Computed values

Crystal; Symmetry; Theory; Result
Mg-Zr-Al compound Mg₃Zr₄Al; P4/mmm; DFT (PBEsol); lowest optical phonon frequency at Γ (imaginary shown as negative) 80.29 cm-1
CaZnAsI; R-3m; rVV10; lowest optical phonon frequency at Γ (imaginary shown as negative) 26.11 cm-1
titanium gallium antimonide (TiGaSb); P4/nmm; DFT (PBEsol); "lowest optical phonon frequency at Γ (imaginary shown as negative) 81.06 cm-1; 300 K lattice-scattering resistivity in the basal plane 40.58 μΩ·cm; phonon resistivity ρ_ph parallel to c at T = 300 K 67.92 μΩ·cm; electron-phonon mass enhancement parameter λ 0.772; conduction-electron mean free path at 300 K 2.511 nm"
copper mercury tin telluride (Cu₂HgSnTe₄); I-42m; r2SCAN meta-GGA; lowest optical phonon frequency at Γ (imaginary shown as negative) 36.23 cm-1